Simulation summary

| Compound | Space group | Functional | Remark | Result |
|---|---|---|---|---|
| C₄H₃As₃ | No. 7 | DD-RSH-CAM | doubtful: the step to a band edge, which was taken from another method's bands, may not hold here | calculated band gap 3.6 eV |
| BaSr₂MgTe₄ | No. 10 | DFT-r2SCAN | - | hole mass (harmonic mean over directions) 0.377 m_e; shear modulus (Hill average) 19.57 GPa; Young's modulus (Hill average) 49.68 GPa; Poisson's ratio (Hill average) 0.269; longitudinal speed of sound in a polycrystal 3.595 km/s |